Calculated properties

1. CdHgZn2S4 (P1), P1 order with 58% unlike pairs: GGA-PBEsol average volume per atom 22 A^3/atom
2. orthorhombic GeZr$_2$O$_6$ (Immm), pressurized to 4 GPa: GGA-PBEsol average volume per atom 10 A^3/atom
3. orthorhombic CoNi$_4$Si$_{10}$ (Immm): GFN1-xTB (tight binding) average volume per atom 15 A^3/atom
4. CdHgSeTe (R3m): PBE+D3(BJ) average volume per atom 32 A^3/atom
5. zinc-blende AlP (F$\bar{4}$3m), biaxial ε$_∥$ = -0.8%, (001) plane: GGA-PBE average volume per atom 21 A^3/atom
6. CdI2-type VCl2 (P-3m1): rVV10 (remark: not the ground state) average volume per atom 22 A^3/atom
7. BaCdSi2 (Amm2): SevenNet-0 (machine-learned potential) (remark: doubtful: it relaxed to a cell whose proportions differ from the given one's by over 8%) average volume per atom 26 A^3/atom
8. tetragonal TiTaO$_4$ (I$\bar{4}$m2): MACE-MPA-0 (machine-learned potential) average volume per atom 13 A^3/atom